DFT results

[PBE0@PBE] orthorhombic WMoO6 (Pmm2, no. 25): calculated Eg^dir = 2.922 eV
[HSE03] α-FeSO4, +1.2% strain applied along the [100] axis: maximum spin magnetic moment on a single atom = 3.721 μB [experiment: unstrained FeSO4 (CrVO4 type, Cmcm): ordered moment 4.1 μB (for Fe)]
[RPBE] PbZnSe2 (P3m1): formation enthalpy = -0.52 eV per atom
[r2SCAN+D3(BJ)] cubic Sc2Zr2O7 (Fd-3m, no. 227): atomic volume = 12.0 Å³/atom
[r²SCAN] GaAl2Sb3 (I-4m2), +1% uniaxial strain along [001], other dimensions held: directionally averaged hole effective mass (harmonic mean) = 0.153 m0
[GGA-PBE] tetragonal La2O2Te (I4/mmm, no. 139), (001) plane strained biaxially by +2%: lowest zone-centre optic mode frequency (negative when imaginary) = 58.31 cm-1, ε∞ (isotropic average) = 7.011
[PET-MAD-S 1.6+D3(BJ) (machine-learned potential)] orthorhombic InGaPAs (Pmn2_1, no. 31): atomic volume = 23.9 Å³/atom
[r²SCAN] monoclinic BaSr2Sn3O6 (C2, no. 5), (001) plane strained biaxially by -3.6%: atomic volume = 16.8 Å³/atom